DFT results

hexagonal YScCSe (space group P6$_{3}$mc, no. 186); LDA; ΔE$_{f}$: -1.24 eV/atom
LaY2Al3O9 (space group Cm); r2SCAN; ΔE$_{f}$: -3.42 eV/atom